First-principles data

formula; space group; functional; result
Ag₅Au₂In; Pbam, orthorhombic; r²SCAN; "450 nm reflectance 76 %; 550 nm reflectance 80 %; 633 nm reflectance 81 %; 650 nm reflectance 82 %"
CeTa₃O₉; C2/m, monoclinic; r²SCAN+U; elastic constant C46 -9.4 GPa
Zr₃Pd₄P₃; Pnma, orthorhombic; r²SCAN; "CIE 1976 lightness 77; a* (CIELAB colour) 0.00; CIELAB b* 1; CIELAB chroma C* 1"
Pd₂AuAl₂; Cmc2₁, orthorhombic; r²SCAN; "volume-normalised absorption cross-section of a small spherical particle in water over 400–700 nm 22 μm²/μm³; volume-normalised absorption cross-section of a small spherical particle in water over 700–1350 nm 5.0 μm²/μm³"
TiNi₄P₂; P4₂/mnm, tetragonal; r²SCAN; "closest Ni–P contact distance 2.18 angstrom; closest Ti–P contact distance 2.67 angstrom"
Ta4W5; P-3m1; r²SCAN; "real permittivity ε′ at 633 nm -0.46; dielectric loss factor ε″ at 633 nm wavelength 23"
Y₄MgRh₅; P4/mmm, tetragonal; r²SCAN; "Y 4d PDOS at EF (states/eV/Y atom) 0.26; Rh 4d PDOS at EF (states/eV/Rh atom) 0.27"
AuCdSb; F4̄3m, cubic; r²SCAN; "bare plasma frequency ωpl 4.77 eV; vF,rms 9.28 ×10⁵ m/s; resistivity–mean free path product (ρλ) 20.5 ×10⁻¹⁶ Ω m²"
Ti₂MoSi; P4/mmm, tetragonal; r²SCAN; "bare intraband plasma frequency ħω_p 3.99 eV; minimum principal-axis bare plasma energy ħω_p,min 3.64 eV; lowest plasmon energy ħω_pl 19.50 eV; solar absorptance αs (opaque) 42 %; daylight transmittance of a 10 nm film 16 %; spectral extent of optical hyperbolicity 0.00 eV"
C₁₅H₁₂Cl₂O₂; P1̄, triclinic; HSE; calculated band gap 4.69 eV
HfZrRuIr; F-43m; r²SCAN; "mean Bader effective charge QB of Hf 1.65 e; mean Bader effective charge QB of Zr 1.66 e; mean Bader effective charge QB of Ru -1.28 e; mean Bader effective charge QB of Ir -2.04 e"
C₄H₄CuN₂O₄Re; P2₁/c, monoclinic; r²SCAN+rVV10; "closest C–H contact distance 1.08 angstrom; closest C–N contact distance 1.34 angstrom; closest Re–O contact distance 1.72 angstrom; closest Cu–N contact distance 1.90 angstrom"
HfPd9Sb2; P4/mmm; r²SCAN; "5d orbital population per Hf atom (occupied states) 2.7; mean energy of the filled hafnium 5d states measured from the Fermi level -3.50 eV; 4d orbital population per Pd atom (occupied states) 9.3; mean energy of the filled palladium 4d states measured from the Fermi level -3.24 eV; 5s orbital population per Sb atom (occupied states) 1.6; mean energy of the filled antimony 5s states measured from the Fermi level -10.15 eV"
NaHgCdF₆; Pc, monoclinic; r²SCAN; electron effective mass 28.00 m_0
Na2PbGeCl6; R3; r²SCAN+rVV10; "electric field gradient Vzz at Pb -9.06 ×10²¹ V/m²; Pb quadrupolar asymmetry parameter ηQ 0.00; electric field gradient Vzz at Ge -4.05 ×10²¹ V/m²; Ge quadrupolar asymmetry parameter ηQ 0.00; magnitude of e²qQ/h at the Ge site 19.2 MHz; maximum germanium nuclear quadrupole resonance (NQR) frequency 3.20 MHz"
Y₄ScS₄; I4/m, tetragonal; r²SCAN; "volume-normalised absorption cross-section of a small spherical particle in water over 400–700 nm 40 μm²/μm³; volume-normalised absorption cross-section of a small spherical particle in water over 700–1350 nm 5.3 μm²/μm³"